Calculated properties

Compound & Symmetry & Theory & Heat of formation [eV per atom] \\
\hline
hexagonal MoPtS₄ & #187 & rVV10 & -0.39 \\